Calculated properties

According to BEEF-vdW, Sb substituting for Se (site 2 of 2) in 4Hb-TaSe2 (P63/mmc) (1 in 32) (remark: doubtful: the cells may differ in a second way, such as a distortion that only some of them made, so their differences needn't come from the stated change) has a mean density of states in a window of roughly ±0.4 eV centred on EF of 0.566 states/eV per atom.
At the mTASK level, Co3Ru3Ta2 (P-4m2) shows a mean density of states in a window of roughly ±0.4 eV centred on EF of 0.968 states/eV per atom.
At the r2SCAN+D3(BJ)-ATM level, Pd4Yb3 (R-3) shows a mean density of states in a window of roughly ±0.4 eV centred on EF of 6.844 states/eV per atom.
At the rVV10 level, a neutral Cu-on-S antisite defect in Bi2Cu2LaO4S2 (I4/mmm) (33-atom cell) shows a mean density of states in a window of roughly ±0.4 eV centred on EF of 0.354 states/eV per atom.
According to r²SCAN, a Mn-on-vanadium substitution in Co3V (Pm-3m) (1 in 8) (remark: doubtful) has a mean density of states in a window of roughly ±0.4 eV centred on EF of 0.800 states/eV per atom, a spin polarisation near the Fermi level of -79.22 %, a net μ_spin per cell of 22.04 μB and a largest local magnetic moment (spin contribution) of 3.575 μB.
At the GGA-PBEsol level, a Fe-on-Ni substitution in LaNiO3 (R-3c) (1 in 8) shows a mean density of states in a window of roughly ±0.4 eV centred on EF of 0.367 states/eV per atom, a spin polarisation near the Fermi level of -25.90 %, a net μ_spin per cell of 5.745 μB and a largest local magnetic moment (spin contribution) of 2.635 μB.
At the rSCAN level, Cu2CdGeSe2Te2 (Fmm2) shows a mean density of states in a window of roughly ±0.4 eV centred on EF of 0.097 states/eV per atom.
According to GGA-PBEsol, Zn substituting for Pd in PdNi3GeSi3 (R3) (1 in 4) has a mean density of states in a window of roughly ±0.4 eV centred on EF of 0.425 states/eV per atom.
At the r²SCAN level, a neutral Fe-site vacancy in Fe4MnW (F-43m) (24-atom cell) shows a mean density of states in a window of roughly ±0.4 eV centred on EF of 0.604 states/eV per atom, a spin polarisation near the Fermi level of -15.54 %, a net μ_spin per cell of 46.22 μB and a largest local magnetic moment (spin contribution) of 3.550 μB.
According to r²SCAN, W substituting for Ti (next to 8 Ti) in Ti5Nb2Au (I4/mmm) (1 in 20) has a mean density of states in a window of roughly ±0.4 eV centred on EF of 1.319 states/eV per atom.
According to rVV10, a Nb-on-Hf substitution (site 1 of 2) in Hf4Se10Ta (P-1) (1 in 8) has a mean density of states in a window of roughly ±0.4 eV centred on EF of 0.349 states/eV per atom.
According to r²SCAN, Heusler Cu2ErIn has a mean density of states in a window of roughly ±0.4 eV centred on EF of 0.986 states/eV per atom, a spin polarisation near the Fermi level of -66.28 % and a largest local magnetic moment (spin contribution) of 2.954 μB.